Computed values

HSE06 run on Ga1 In1 O4 Zn1 in P2/m, lithium-fluorine pair (LiZn–FO), with its cations ordered, in its lowest form at each charge (remark: the supercell may bias an open shell's anisotropy; a charge isn't stable at this strain; not checked against measurements) finished: (+2/+1) charge transition level above the VBM at -2% biaxial strain in the (001) plane = 0.237 eV, (+2/+1) charge transition level above the VBM at +2% biaxial strain in the (001) plane = -0.054 eV